DFT results

Zr(NEtMe)4 adsorbed on 4H-SiC(0001), with one OH on each top Si atom (adsorbed as the whole molecule, 0.56 per square nanometre) was studied in RPBE-D3//r2SCAN+rVV10 (remark: not checked against measurements; an idealized termination), where its adsorption energy, negative when adsorption is favourable equals -0.75 eV.
F/Ge(100), coverage 12.5 F nm⁻², adsorbed on the clean p(2×2) buckled-dimer reconstruction (in-plane supercell area: 1.28 nm2) was studied in r2SCAN+rVV10 (remark: a rebuilt layer, which a real surface needn't reach), where its Q_Bader (mean) of added F bound to 2 Ge equals -0.79 e and its average F–Ge distance for added F with 2 bonded Ge neighbours equals 2.001 Å.